Computed values

## amorphous Si₃N₄ slab terminated by NH₂ (4.3 nm⁻²) and NH (4.3 nm⁻²), surface N atom (bonded to H and Si, and to C of the adsorbate; donating an H bond to N; 0.6 Å below the adsorbate-free surface's top heavy atom) beside reacted hexafluorobutadiene (split into C4F5 (on N) and F (on Si)), 0.86 nm⁻² coverage
r2SCAN+rVV10 results
remark: one small patch, and a learned potential made the glass; the surface is metastable, as it has a lower form; other products may be lower
bonded N–H distance: 1.02 Å
bonded N–Si distance: 1.76 Å
bond length between surface N and adsorbate C: 1.34 Å
length of the hydrogen bond donated to nitrogen, measured between H and the acceptor: 2.25 Å